Simulation summary

1. Cs2Ca2H2Cl3F (Cmme): TM (remark: doubtful: it includes the strain energy of another functional's geometry) energy per atom referenced to the Fmmm atomic arrangement -0.601 meV atom⁻¹
2. SrCa3Ir2Ag2N2 (Cmmm): PET-MAD-S 1.6 (machine-learned potential) energy per atom referenced to the Fmmm atomic arrangement -6.533 meV atom⁻¹